Simulation summary

| crystal | space group | method | result | experiment |
|---|---|---|---|---|
| W₃MnB₃ | Cmcm, orthorhombic | DFT-r2SCAN | theoretical density 14.51 g/cm^3; energy relative to competing phases 34 meV atom⁻¹; cohesive energy 6.91 eV/atom; N(E_F) 0.41 per eV per atom | - |
| RuTaO₄ | I4₁md, tetragonal | DFT-r2SCAN | theoretical density 8.54 g/cm^3; energy relative to competing phases 33 meV atom⁻¹; cohesive energy 6.49 eV/atom; N(E_F) 0.08 per eV per atom | - |
| ZrSnF₆ | P2/c, monoclinic | r2SCAN+rVV10 | theoretical density 5.01 g/cm^3; energy relative to competing phases -3 meV atom⁻¹; cohesive energy 5.32 eV/atom | ZrSnF6 (phase not stated): density = 4.21 g/cm³ (298 K) |
| MoMnP | Pnma | DFT-r2SCAN | theoretical density 7.92 g/cm^3; energy relative to competing phases 9 meV atom⁻¹; cohesive energy 4.59 eV/atom; N(E_F) 0.45 per eV per atom | - |